Relaxed structures from a DFT study of the Σ83 (735)[11-2] symmetric tilt grain boundary in rock-salt ZrN

They can include metastable forms and reference structures, such as a clean host or a free molecule. Learned potentials proposed many of the starting structures, and made any amorphous part.

One form of the boundary (48 N and 48 Zr atoms), relaxed in r2SCAN:
96
Lattice="5.6165 0 0 -0.9361 8.5282 0 0 0 25.3176" pbc="T T T"
N 1.312 0.737 0.088
Zr 5.056 4.24 0.35
N 3.167 7.737 0.584
Zr 2.257 2.693 0.851
N 0.36 6.182 1.106
Zr 5.058 1.16 1.32
N 3.185 4.645 1.618
Zr 1.29 8.111 1.891
N 0.387 3.101 2.08
Zr 4.105 6.601 2.337
N 3.195 1.559 2.62
Zr 1.277 5.074 2.903
N 0.384 0.017 3.087
Zr 4.197 3.493 3.427
N 2.216 6.992 3.637
Zr 1.33 2.057 3.875
N -0.578 5.487 4.073
Zr 4.05 0.423 4.299
N 2.347 3.896 4.608
N 5.043 2.302 5.098
Zr 0.436 7.273 5.068
Zr 3.17 5.743 5.231
N 2.272 0.848 5.369
Zr 0.554 1.225 6.664
Zr 3.345 2.618 6.671
N 1.567 6.312 6.718
N 4.415 7.799 7.171
Zr 0.686 4.389 7.396
N 2.424 0.916 7.958
Zr 3.437 5.96 8.09
N 5.179 2.464 8.192
Zr 0.644 7.443 8.396
N 2.423 3.965 8.702
Zr 4.293 0.472 8.949
N -0.292 5.477 9.161
Zr 1.496 2.069 9.492
N 2.442 7.071 9.755
Zr 4.292 3.557 9.915
N 0.575 0.069 10.236
Zr 1.489 5.126 10.481
N 3.371 1.624 10.73
Zr 4.335 6.63 10.991
N 0.545 3.169 11.248
Zr 1.507 8.194 11.481
N 3.367 4.697 11.743
Zr 5.243 1.211 12.017
N 0.579 6.238 12.254
Zr 2.45 2.756 12.502
N 3.368 7.791 12.747
Zr -0.376 4.289 13.009
N 1.514 0.791 13.243
Zr 2.424 5.835 13.51
N 4.321 2.346 13.765
Zr -0.378 7.369 13.979
N 1.495 3.883 14.277
Zr 3.39 0.417 14.55
N 4.294 5.427 14.739
Zr 0.576 1.927 14.995
N 1.485 6.969 15.279
Zr 3.404 3.455 15.562
N 4.297 8.512 15.745
Zr 0.483 5.035 16.086
N 2.464 1.536 16.296
Zr 3.351 6.471 16.534
N 5.258 3.041 16.732
Zr 0.63 8.105 16.958
N 2.333 4.632 17.266
Zr 4.244 1.255 17.727
N -0.362 6.227 17.757
Zr 1.51 2.785 17.89
N 2.409 7.68 18.027
Zr 1.335 5.91 19.33
Zr 4.127 7.304 19.322
N 3.113 2.216 19.377
N 0.265 0.729 19.83
Zr 3.995 4.139 20.055
N 2.256 7.612 20.617
Zr 1.244 2.569 20.748
N -0.499 6.064 20.85
Zr 4.036 1.086 21.055
N 2.258 4.563 21.361
Zr 0.387 8.056 21.608
N 4.972 3.051 21.82
Zr 3.184 6.46 22.15
N 2.238 1.457 22.414
Zr 0.389 4.971 22.573
N 4.106 8.459 22.895
Zr 3.192 3.402 23.14
N 1.309 6.904 23.389
Zr 0.346 1.898 23.65
N 4.135 5.359 23.907
Zr 3.174 0.335 24.14
N 1.313 3.831 24.401
Zr -0.563 7.317 24.676
N 4.102 2.29 24.913
Zr 2.231 5.772 25.16

One form of the boundary (48 N and 48 Zr atoms), relaxed in r2SCAN:
96
Lattice="5.6165 0 0 -0.9361 8.5282 0 0 0 25.5067" pbc="T T T"
N 1.561 2.347 0.107
Zr -0.343 5.849 0.318
N 4.358 0.795 0.619
Zr 2.463 4.295 0.846
N 0.593 7.792 1.114
Zr 5.278 2.743 1.398
N 3.419 6.241 1.603
Zr 2.471 1.214 1.875
N 0.606 4.703 2.106
Zr 4.353 8.208 2.404
N 3.399 3.17 2.619
Zr 1.544 6.655 2.88
N 0.603 1.62 3.145
Zr 4.349 5.122 3.353
N 3.415 0.077 3.611
Zr 1.538 3.527 3.934
N -0.341 7.077 4.112
Zr 4.345 2.056 4.404
N 2.525 5.493 4.658
Zr 1.62 0.468 4.864
N -0.318 4.01 5.11
Zr 3.434 7.391 5.418
N 2.369 2.439 5.688
Zr 0.626 5.962 5.796
Zr 3.387 4.39 6.4
N 1.632 7.846 6.648
N 4.386 6.292 7.155
Zr 3.342 1.242 7.274
Zr 0.654 2.818 7.277
N 1.542 4.741 7.317
N 5.059 0.812 8.465
Zr 0.286 5.698 8.71
N 2.211 2.238 8.852
Zr 3.245 7.233 8.854
N 5.106 3.874 9.381
Zr 1.193 0.41 9.641
N 2.18 5.523 9.962
Zr 4.105 2.019 10.081
N -0.629 6.982 10.339
Zr 1.36 3.472 10.547
N 3.151 0.007 10.863
Zr 4.043 5.061 11.066
N 0.35 1.538 11.319
Zr 1.244 6.598 11.613
N 3.16 3.086 11.869
Zr 4.05 8.107 12.061
N 0.343 4.636 12.354
Zr 2.195 1.147 12.632
N 3.12 6.181 12.86
Zr 5.023 2.679 13.071
N 0.322 7.733 13.373
Zr 2.217 4.233 13.6
N 4.088 0.736 13.867
Zr -0.598 5.786 14.151
N 1.262 2.287 14.356
Zr 2.209 7.314 14.629
N 4.075 3.825 14.859
Zr 0.328 0.32 15.158
N 1.281 5.358 15.372
Zr 3.136 1.874 15.633
N 4.078 6.908 15.899
Zr 0.332 3.406 16.106
N 1.265 8.451 16.364
Zr 3.143 5.001 16.688
N 5.022 1.451 16.865
Zr 0.335 6.472 17.157
N 2.155 3.036 17.411
Zr 3.061 8.061 17.617
N 4.998 4.518 17.863
Zr 1.246 1.138 18.171
N 2.312 6.089 18.442
Zr 4.055 2.566 18.549
Zr 1.294 4.138 19.153
N 3.049 0.683 19.402
N 0.295 2.236 19.908
Zr 4.026 5.71 20.03
Zr 1.338 7.287 20.028
N 3.139 3.787 20.07
N -0.379 7.716 21.218
Zr 4.395 2.83 21.463
Zr 1.435 1.295 21.608
N 2.47 6.29 21.606
N -0.425 4.654 22.134
Zr 3.487 8.118 22.394
N 2.501 3.005 22.716
Zr 0.576 6.51 22.834
N 5.309 1.546 23.092
Zr 3.32 5.056 23.301
N 1.53 8.521 23.616
Zr 0.638 3.467 23.82
N 4.33 6.99 24.072
Zr 3.437 1.93 24.366
N 1.52 5.442 24.622
Zr 0.63 0.421 24.815
N 4.338 3.892 25.108
Zr 2.485 7.381 25.386

One form of the boundary (48 N and 48 Zr atoms), relaxed in r2SCAN:
96
Lattice="5.6165 0 0 -0.9361 8.5282 0 0 0 25.2734" pbc="T T T"
Zr 3.301 6.203 0.12
N 2.362 1.183 0.368
Zr 0.499 4.671 0.653
N 4.227 8.155 0.864
Zr 3.314 3.125 1.167
N 1.445 6.589 1.399
Zr 0.484 1.593 1.601
N 4.245 5.058 1.94
Zr 3.261 0.014 2.127
N 1.434 3.537 2.411
Zr -0.424 7.008 2.617
N 4.222 2.044 2.865
N 1.473 0.44 3.339
Zr 2.37 5.484 3.284
Zr -0.388 3.925 3.797
N 3.286 7.378 3.949
Zr 2.419 2.4 4.175
N 0.493 5.948 4.308
Zr 5.187 0.785 4.354
N 3.38 4.288 4.817
N 3.336 1.133 5.685
N 0.527 2.612 5.719
Zr 4.365 6.249 5.696
Zr 1.539 7.599 5.675
Zr 5.12 0.798 7.03
N 0.472 5.974 7.068
Zr 2.28 2.247 7.203
N 3.248 7.376 7.425
Zr -0.361 3.896 7.566
N 1.426 0.441 8.067
Zr 2.294 5.528 8.216
N 4.149 2.061 8.489
Zr -0.475 7.011 8.746
N 1.378 3.558 8.956
Zr 3.235 0.031 9.258
N 4.207 5.079 9.481
Zr 0.418 1.647 9.764
N 1.408 6.602 9.983
Zr 3.265 3.141 10.198
N 4.191 8.166 10.519
Zr 0.44 4.678 10.707
N 2.313 1.199 11.016
Zr 3.253 6.209 11.278
N 5.1 2.746 11.527
Zr 0.437 7.762 11.756
N 2.307 4.264 12.001
Zr 4.199 0.765 12.27
N -0.485 5.786 12.499
Zr 1.38 2.325 12.757
N 2.318 7.345 13.005
Zr 4.181 3.857 13.29
N 0.453 0.373 13.501
Zr 1.366 5.403 13.804
N 3.236 1.94 14.035
Zr 4.197 6.935 14.238
N 0.435 3.47 14.577
Zr 1.42 8.514 14.764
N 3.247 4.991 15.048
Zr 5.104 1.52 15.254
N 0.458 6.485 15.502
Zr 2.311 3.044 15.92
N 3.207 8.088 15.975
Zr 5.068 4.603 16.434
N 1.395 1.15 16.586
Zr 2.261 6.128 16.812
N 4.188 2.58 16.945
Zr -0.506 7.743 16.99
N 1.3 4.24 17.454
Zr 3.141 0.93 18.312
Zr 0.316 2.28 18.333
N 1.345 7.395 18.321
N 4.153 5.916 18.356
N 4.208 2.554 19.704
Zr -0.439 7.73 19.667
Zr 2.401 6.281 19.84
N 1.433 1.152 20.062
Zr 5.042 4.632 20.203
N 3.255 8.087 20.704
Zr 2.386 3 20.853
N 0.532 6.467 21.126
Zr 5.156 1.518 21.383
N 3.302 4.97 21.593
Zr 1.446 8.497 21.894
N 0.474 3.45 22.118
Zr 4.263 6.881 22.401
N 3.272 1.926 22.62
Zr 1.416 5.387 22.835
N 0.49 0.363 23.156
Zr 4.24 3.85 23.344
N 2.368 7.329 23.652
Zr 1.428 2.319 23.915
N -0.419 5.782 24.163
Zr 4.243 0.766 24.393
N 2.373 4.264 24.637
Zr 0.481 7.763 24.906
N 5.165 2.742 25.135

One form of the boundary (96 N and 96 Zr atoms), relaxed in r2SCAN:
192
Lattice="6.5526 -8.5282 0 4.6805 8.5282 0 0 0 25.6493" pbc="T T T"
Zr 4.776 5.499 0.137
Zr 5.733 -3.026 0.154
N 3.853 0.455 0.387
N 9.467 0.47 0.395
Zr 8.552 -4.576 0.686
Zr 7.586 3.961 0.685
N 1.033 -1.063 0.891
N 6.656 -1.084 0.91
Zr 5.735 -6.109 1.185
Zr 4.79 2.4 1.172
N 3.852 -2.625 1.42
N 9.472 -2.61 1.419
Zr 1.979 0.912 1.622
Zr 7.577 0.879 1.656
N 6.659 -4.169 1.91
N 5.744 4.37 1.897
Zr 4.803 -0.71 2.203
Zr 10.396 -0.703 2.212
N 2.915 2.832 2.421
N 8.537 2.845 2.4
Zr 1.984 -2.185 2.67
Zr 7.606 -2.193 2.687
N 6.705 -7.279 2.948
N 5.773 1.241 2.983
Zr 3.902 4.776 3.061
Zr 4.784 -3.752 3.238
N 2.915 -0.249 3.36
N 8.522 -0.241 3.391
Zr 7.635 -5.393 3.724
Zr 6.767 3.205 3.727
N 5.661 -1.812 3.962
N 4.735 6.69 3.954
Zr 3.823 1.599 4.08
Zr 9.485 1.704 4.11
N 2.93 -3.285 4.241
Zr 1.002 0.121 4.704
Zr 6.622 0.155 4.717
N 5.836 -4.944 4.913
N 2.053 2 5.476
N 7.634 2.01 5.506
Zr 6.616 -3.023 5.596
Zr 3.883 -1.61 5.612
Zr 9.581 -1.557 5.6
N 4.741 0.413 5.596
N 10.401 0.424 5.617
Zr 5.771 5.501 5.561
N 8.339 -3.459 6.794
N 2.741 -3.455 6.903
Zr 3.572 1.389 7.044
Zr 9.196 1.393 7.03
Zr 7.479 -5.574 7.196
N 5.517 -2.048 7.203
N 4.582 6.479 7.209
Zr 6.549 2.966 7.262
N 8.407 -0.413 7.745
N 2.798 -0.409 7.788
Zr 3.573 4.639 7.945
Zr 4.505 -3.879 8.01
N 6.417 -7.296 8.292
N 5.474 1.224 8.294
Zr 1.776 -2.267 8.415
Zr 7.41 -2.268 8.413
N 2.678 2.694 8.679
N 8.3 2.69 8.69
Zr 4.662 -0.823 8.895
Zr 10.275 -0.818 8.892
N 6.462 -4.28 9.222
N 5.514 4.24 9.22
Zr 1.723 0.778 9.423
Zr 7.347 0.776 9.437
N 3.651 -2.747 9.678
N 9.269 -2.749 9.66
Zr 5.477 -6.22 9.953
Zr 4.551 2.299 9.961
N 6.464 -1.204 10.22
N 5.526 7.318 10.215
Zr 8.293 -4.707 10.402
Zr 7.357 3.821 10.426
N 9.264 0.343 10.693
N 3.643 0.351 10.716
Zr 5.504 -3.132 10.996
Zr 4.566 5.387 10.976
N 7.36 -6.633 11.205
N 6.413 1.895 11.219
Zr 2.71 -1.609 11.441
Zr 8.329 -1.61 11.431
N 4.563 -5.082 11.719
N 3.62 3.449 11.717
Zr 11.131 -0.049 11.95
Zr 5.518 -0.058 11.963
N 7.387 -3.545 12.213
N 6.445 4.982 12.235
Zr 2.703 1.503 12.515
Zr 8.32 1.488 12.471
N 4.567 -1.998 12.718
N 3.654 6.52 12.702
Zr 6.457 -5.499 12.961
Zr 5.5 3.026 12.978
N 1.766 -0.47 13.219
N 7.38 -0.455 13.211
Zr 3.647 -3.961 13.51
Zr 2.681 4.576 13.51
N 4.577 1.084 13.735
N 10.2 1.063 13.716
Zr 6.443 -2.4 13.997
Zr 5.498 6.109 14.009
N 1.762 2.61 14.243
N 7.381 2.625 14.245
Zr 9.254 -0.912 14.447
Zr 3.656 -0.879 14.48
N 5.489 -4.37 14.722
N 4.574 4.169 14.735
Zr 0.837 0.703 15.037
Zr 6.43 0.71 15.027
N 2.696 -2.845 15.225
N 8.318 -2.832 15.246
Zr 3.627 2.193 15.512
Zr 9.249 2.185 15.494
N 5.46 -1.241 15.807
N 4.528 7.279 15.773
Zr 7.331 -4.776 15.885
Zr 6.449 3.752 16.063
N 2.711 0.241 16.216
N 8.318 0.249 16.185
Zr 3.598 5.393 16.549
Zr 4.466 -3.205 16.552
N 6.498 -6.69 16.778
N 5.572 1.812 16.787
Zr 1.748 -1.704 16.935
Zr 7.41 -1.599 16.905
N 8.303 3.285 17.065
Zr 4.611 -0.155 17.542
Zr 10.231 -0.121 17.529
N 5.397 4.944 17.737
N 3.6 -2.01 18.331
N 9.18 -2 18.3
Zr 5.462 -5.501 18.385
N 0.832 -0.424 18.442
N 6.492 -0.413 18.421
Zr 1.653 1.557 18.425
Zr 7.35 1.61 18.436
Zr 4.617 3.023 18.42
N 2.895 3.459 19.618
N 8.492 3.455 19.728
Zr 2.037 -1.393 19.854
Zr 7.661 -1.389 19.869
N 6.651 -6.479 20.034
N 5.716 2.048 20.028
Zr 3.754 5.574 20.021
Zr 4.684 -2.966 20.086
N 2.826 0.413 20.57
N 8.435 0.409 20.612
Zr 7.66 -4.639 20.769
Zr 6.728 3.879 20.835
N 5.759 -1.224 21.119
N 4.817 7.296 21.117
Zr 3.823 2.268 21.238
Zr 9.457 2.267 21.24
N 2.933 -2.69 21.515
N 8.556 -2.694 21.503
Zr 0.958 0.818 21.717
Zr 6.571 0.823 21.72
N 5.719 -4.24 22.045
N 4.771 4.28 22.047
Zr 9.511 -0.778 22.247
Zr 3.886 -0.776 22.261
N 1.964 2.749 22.484
N 7.582 2.747 22.503
Zr 6.682 -2.299 22.785
Zr 5.756 6.22 22.778
N 5.707 -7.318 23.039
N 4.769 1.204 23.044
Zr 2.94 4.707 23.227
Zr 3.876 -3.821 23.251
N 7.59 -0.351 23.541
N 1.969 -0.343 23.517
Zr 6.667 -5.387 23.801
Zr 5.729 3.132 23.821
N 4.82 -1.895 24.043
N 3.873 6.633 24.03
Zr 2.904 1.61 24.256
Zr 8.523 1.609 24.266
N 7.613 -3.449 24.542
N 6.67 5.082 24.544
Zr 0.102 0.049 24.774
Zr 5.715 0.058 24.787
N 3.846 3.545 25.038
N 4.788 -4.982 25.059
Zr 2.913 -1.488 25.296
Zr 8.53 -1.503 25.34
N 7.579 -6.52 25.527
N 6.667 1.998 25.543

The cleaved cell (48 N and 48 Zr atoms, net moment 2.1 μB), relaxed in r2SCAN:
96
Lattice="5.6165 0 0 -0.9361 8.5282 0 0 0 38.3176" pbc="T T F"
N 1.489 6.236 6.692
Zr 3.394 2.711 6.886
Zr 0.541 4.469 7.236
N 2.527 0.945 7.576
Zr 3.26 5.92 7.664
N 5.192 2.463 7.961
Zr 0.671 7.567 8.036
N 2.427 3.957 8.418
Zr 4.329 0.534 8.792
N -0.359 5.514 8.931
Zr 1.408 2.042 9.163
N 2.415 7.047 9.412
Zr 4.274 3.578 9.741
N 0.607 0.056 9.948
Zr 1.506 5.096 10.19
N 3.366 1.61 10.479
Zr 4.33 6.644 10.678
N 0.55 3.157 10.995
Zr 1.487 8.19 11.197
N 3.363 4.727 11.495
Zr 5.278 1.196 11.746
N 0.569 6.234 11.969
Zr 2.461 2.733 12.227
N 3.373 7.779 12.457
Zr -0.392 4.293 12.73
N 1.521 0.785 12.983
Zr 2.435 5.834 13.244
N 4.333 2.346 13.497
Zr -0.368 7.375 13.725
N 1.503 3.875 13.987
Zr 3.399 0.411 14.265
N 4.304 5.424 14.461
Zr 0.588 1.927 14.725
N 1.499 6.968 15.006
Zr 3.416 3.461 15.305
N 4.311 8.518 15.481
Zr 0.493 5.034 15.802
N 2.47 1.532 16.022
Zr 3.364 6.467 16.253
N 5.272 3.036 16.461
Zr 0.65 8.097 16.684
N 2.346 4.636 17.005
Zr 4.255 1.251 17.442
N -0.349 6.228 17.488
Zr 1.525 2.79 17.616
N 2.423 7.678 17.755
Zr 4.141 7.304 19.047
N 3.134 2.22 19.096
Zr 1.352 5.91 19.055
N 0.281 0.734 19.542
Zr 4.013 4.136 19.784
N 2.276 7.614 20.342
Zr 1.265 2.563 20.476
N -0.479 6.063 20.57
Zr 4.055 1.088 20.784
N 2.275 4.565 21.081
Zr 0.406 8.059 21.329
N 4.988 3.053 21.546
Zr 3.206 6.457 21.867
N 2.26 1.455 22.139
Zr 0.406 4.968 22.3
N 4.125 8.459 22.623
Zr 3.202 3.404 22.878
N 1.327 6.907 23.111
Zr 0.372 1.903 23.362
N 4.157 5.359 23.626
Zr 3.19 0.346 23.866
N 1.326 3.825 24.129
Zr -0.552 7.317 24.397
N 4.129 2.275 24.656
Zr 2.253 5.767 24.865
N 1.323 0.747 25.135
Zr 5.083 4.22 25.386
N 3.19 7.751 25.584
Zr 2.265 2.705 25.928
N 0.378 6.187 26.115
Zr 5.08 1.153 26.404
N 3.199 4.635 26.653
Zr 1.367 8.119 26.912
N 0.397 3.101 27.179
Zr 4.074 6.59 27.313
N 3.209 1.584 27.691
Zr 1.276 5.086 27.93
N -0.547 8.517 28.127
Zr 4.224 3.464 28.537
N 2.281 6.979 28.661
Zr 1.417 2.15 28.979
N 4.992 5.486 29.12
Zr 3.959 0.413 29.483
N 2.349 4.003 29.541
Zr 0.296 7.418 29.754
N 5.141 2.195 30.134
Zr 3.259 5.888 30.223
N 2.082 0.769 30.596
N 4.194 7.814 31.074
Zr 0.356 1.07 31.626

The cleaved cell (48 N and 48 Zr atoms, net moment 1.7 μB), relaxed in r2SCAN:
96
Lattice="5.6165 0 0 -0.9361 8.5282 0 0 0 38.3176" pbc="T T F"
Zr 0.536 1.11 6.699
N 4.373 7.85 7.25
N 2.266 0.808 7.725
Zr 3.454 5.924 8.1
N 5.323 2.243 8.185
Zr 0.476 7.472 8.585
N 2.539 4.05 8.778
Zr 4.142 0.463 8.851
N -0.442 5.527 9.192
Zr 1.599 2.203 9.338
N 2.457 7.027 9.654
Zr 4.411 3.504 9.794
N 0.566 0.035 10.198
Zr 1.457 5.136 10.393
N 3.386 1.627 10.628
Zr 4.247 6.627 10.995
N 0.577 3.146 11.148
Zr 1.545 8.167 11.409
N 3.376 4.687 11.686
Zr 5.262 1.192 11.909
N 0.556 6.229 12.213
Zr 2.449 2.747 12.379
N 3.366 7.794 12.731
Zr -0.359 4.259 12.941
N 1.515 0.787 13.181
Zr 2.43 5.823 13.485
N 4.343 2.326 13.677
Zr -0.381 7.366 13.921
N 1.496 3.864 14.192
Zr 3.404 0.411 14.481
N 4.308 5.412 14.669
Zr 0.595 1.927 14.954
N 1.493 6.96 15.215
Zr 3.396 3.443 15.476
N 4.304 8.507 15.684
Zr 0.484 5.025 16.01
N 2.469 1.524 16.231
Zr 3.357 6.447 16.477
N 5.253 3.032 16.668
Zr 0.643 8.09 16.886
N 2.332 4.626 17.215
Zr 4.237 1.253 17.64
N -0.355 6.214 17.697
Zr 1.514 2.779 17.819
N 2.424 7.68 17.956
Zr 4.139 7.31 19.247
N 3.134 2.224 19.299
Zr 1.354 5.9 19.259
N 0.289 0.746 19.722
Zr 4.024 4.143 19.971
N 2.282 7.618 20.54
Zr 1.274 2.58 20.672
N -0.482 6.075 20.775
Zr 4.064 1.095 20.981
N 2.281 4.58 21.262
Zr 0.418 8.064 21.514
N 5 3.056 21.747
Zr 3.21 6.471 22.086
N 2.259 1.462 22.339
Zr 0.412 4.976 22.506
N 4.13 8.467 22.81
Zr 3.212 3.419 23.039
N 1.331 6.913 23.311
Zr 0.369 1.895 23.573
N 4.155 5.367 23.827
Zr 3.188 0.34 24.073
N 1.329 3.838 24.328
Zr -0.538 7.331 24.589
N 4.127 2.297 24.826
Zr 2.267 5.785 25.089
N 1.33 0.753 25.321
Zr 5.055 4.257 25.585
N 3.2 7.733 25.843
Zr 2.271 2.69 26.069
N 0.397 6.19 26.35
Zr 5.096 1.155 26.557
N 3.192 4.677 26.829
Zr 1.318 8.141 27.108
N 0.377 3.113 27.326
Zr 4.155 6.615 27.625
N 3.193 1.569 27.831
Zr 1.333 5.049 28.124
N 0.432 0.016 28.36
Zr 4.098 3.537 28.575
N 2.241 7.003 28.897
Zr 1.235 1.996 29.152
N -0.525 5.468 29.375
Zr 4.155 0.489 29.526
N 2.252 3.915 29.891
Zr 0.502 7.52 30.271
N 5.015 2.417 30.351
N 2.357 0.899 30.731
Zr 3.09 5.867 30.65
Zr 0.367 4.427 31.086
Zr 3.224 2.67 31.429
N 1.321 6.192 31.619
